Computed values

Q: What does transition-state theory on r2SCAN+rVV10 (no better than guessing on published processes) give for the initial uptake of (benzene)(1,3-cyclohexadiene)ruthenium with no inhibitor on bare Ru(0001) versus methylated amorphous SiO2 (a model of SiOCH), with 2.8 Si-CH3 and 1.4 OH per nm² (precursor at 10 Pa) (remark: this method missed its lab check on sticking probabilities; first steps on ideal surfaces, not a film's selectivity; one patch of a glass that a learned potential made; the limits are for a further step that takes 1 s or no time; the slab may have a lower form; this approach missed its lab check on selectivity; uptake on Ru(0001) may be too high; uptake on SiOCH may be too low)?
A: The lower limit of the common logarithm of the Ru(0001)-to-SiOCH uptake-rate ratio at 150 °C is 9.9, the lower limit of the common logarithm of the Ru(0001)-to-SiOCH uptake-rate ratio at 250 °C is 9.2, the lower limit of the common logarithm of the Ru(0001)-to-SiOCH uptake-rate ratio at 350 °C is 8.8, the log10(uptake rate on Ru(0001) / uptake rate on SiOCH) at 150 °C, upper limit is 12.4, the log10(uptake rate on Ru(0001) / uptake rate on SiOCH) at 250 °C, upper limit is 13.8 and the log10(uptake rate on Ru(0001) / uptake rate on SiOCH) at 350 °C, upper limit is 14.7.